DFT results

Formula  System  Method  Remark  ΔE_ads relative to the clean surface (positive = weaker adsorption) [eV]
CH₂CH₂OH on Ru(0001) precovered with 1.3 ethylbenzene molecules per nm²  1.59 nm² cell, PhEt: ethylbenzene  rev-vdW-DF2  this method missed its lab check on clean surfaces; the clean surface's cell may differ in width  0.26
H₂ on acac-precovered Ir(111) (1.9 acac/nm²)  1.61 nm² cell, acac: acetylacetonate  RPBE//rev-vdW-DF2  the same calculation in rev-vdW-DF2 missed its lab check on clean surfaces; an adsorbed state may be short-lived; the clean surface's cell may differ in width  0.00
adsorbed H atom on CN-precovered Mo(110), CN precoverage 4.6 × 10¹⁴ cm⁻²  in-plane cell area 1.75 nm²  r2SCAN+rVV10//rev-vdW-DF2  the same calculation in rev-vdW-DF2 missed its lab check on clean surfaces; the clean surface's cell may differ in width  0.19
Al(CH3CH(CH2)CH3)3 adsorbed on Al/Ni-terminated NiAl(110) precovered with 12.2 Al per nm²  in-plane cell area 1.64 nm²  optB88-vdW//rev-vdW-DF2  the same calculation in rev-vdW-DF2 missed its lab check on clean surfaces; an adsorbed state may be short-lived  0.08